First-principles data

yttrium bismuth gold oxide YBi7Au8O24 (space group Pm, monoclinic) | HSE06 | calculated E_gap: 2.11 eV